Computed values

* IrHgF₆ in R3̄, no. 148: optB86b-vdW (remark: doubtful: it includes the strain energy of another functional's geometry) formation energy -1.50 eV atom⁻¹
* Cu2ZnSnO4 in P1: DFT-PBEsol formation energy -1.14 eV atom⁻¹
* W4ReMo3Sn4 in Amm2: DFT-HSE06 formation energy 0.04 eV atom⁻¹
* BiTaNa₂Se₆ in R3̄, no. 148: DFT-HSE06 (remark: doubtful: it includes the strain energy of another functional's geometry) formation energy -0.50 eV atom⁻¹